Calculated properties

crystal, system, functional, remark, "energy of the final state relative to the neutral dangling bond alone, H2 in the gas and a hole at the valence edge of 4H-SiC [eV]"
•Si≡C3 defect near the SiO2/4H-SiC(11-20) interface, "0.8 Å into the 4H-SiC from interface 2, total charge +1, reaction: Si-H + H in a bond of the channel → bare Si + H2", DFT (r2SCAN), one path at one site in one model; an end point may not be fully relaxed; the same calculation in HSE06 missed its lab check, -0.76